DFT results

When tricarbonyl(2,3-dimethylbutadiene)ruthenium adsorbed on a full inhibitor layer of butylphosphonic acid (bound by BuPO3H2 + OH* → PC4H10O3* + H2O; 3.4 per nm²), less one molecule per cell, on amorphous SiO2 with 4.1×10¹⁴ OH/cm² (simulation cell cross-section 1.45 nm²) is calculated with transition-state theory on optB88-vdW//r2SCAN+rVV10 (remark: not checked against measurements; one patch of a glass that a learned potential made; the slab has a lower form; with estimated vibrations), the Arrhenius activation energy for molecular desorption (250 °C) is 1.05 eV, the base-10 logarithm of the rate constant for desorption of the intact molecule in s⁻¹ at 150 °C is 6.0, the base-10 logarithm of the rate constant for desorption of the intact molecule in s⁻¹ at 250 °C is 8.4 and the base-10 logarithm of the rate constant for desorption of the intact molecule in s⁻¹ at 350 °C is 10.0.